Zr₃Ge₃Ta₂C₂ (space group Fmmm, #69) by HISS (remark: doubtful: the cell and its end members may not have kept one structure) → formation energy referenced to the Pm3̄m phases of Zr₃TaC and Ge₃TaC -134.8 meV/atom